Compound & Space group & Functional & Result \\
\hline
ordered Ba0.5Ca0.5AuGe & P-3m1, #164 & DFT-r2SCAN & resistivity times mean free path along worst axis 26.3 ×10⁻¹⁶ Ω m² \\
B5Ir2Mo2Pt & Imm2, #44 & DFT-r2SCAN & colour CIELAB (L*) 75; colour CIELAB (a*) 4; colour CIELAB (b*) -2; colour CIELAB (C*) 5 \\